Computed values

With PBEsol ΔSCF on r2SCAN+rVV10 geometries, we obtain for a C atom (in C8H25MoN4; bonded to 3 H and N; one of 8 alike) of reacted Mo(NMe2)4 (turned into C8H25MoN4 (with H from the slab, on O)) on amorphous Al<sub>2</sub>O<sub>3</sub> bearing 7.2 OH groups per square nanometer (coverage = 0.90/nm2) (remark: not checked against measurements; one small patch, and a learned potential made the glass; the surface is metastable, as it has a lower form; other products may be lower) a core-level C 1s binding-energy shift (relative to C bonded to 3 H and N in gaseous Mo(NMe2)4) of 0.60 eV.
Calculations on H_i defect in amorphous In-Ga-Zn oxide, cation ratio In:Ga:Zn = 2:1:3 (S7 (162-atom structural model)) with r2SCAN + transition-state theory (remark: a learned potential made the glass; the activation energy is too high, to judge by measurements) yield a log₁₀(D / cm² s⁻¹) in charge state +1 at 100 °C of -17.7, a log₁₀(D / cm² s⁻¹) in charge state +1 at 200 °C of -14.3, a log₁₀(D / cm² s⁻¹) in charge state +1 at 300 °C of -12.1 and a log₁₀(D / cm² s⁻¹) in charge state +1 at 400 °C of -10.5.